Calculated properties

monoclinic AgBaCuS4V in No. 5; WC (remark: doubtful: it includes the strain energy of another functional's geometry); BaAg2VS4–BaCu2VS4 mixing energy (I222 endmembers as reference): -5.940 meV atom⁻¹